| Crystal | Symmetry | Functional | Interband ε_2 at 0.5 eV | Interband ε_2 at 0.75 eV | Interband ε_2 at 1 eV | Interband ε_2 at 1.25 eV | Interband ε_2 at 1.5 eV | Interband ε_2 at 2 eV |
|---|---|---|---|---|---|---|---|---|
| Li4BaAg2 | P42/mnm | DFT-r2SCAN | 82 | 52 | 29 | 17 | 12 | 4.8 |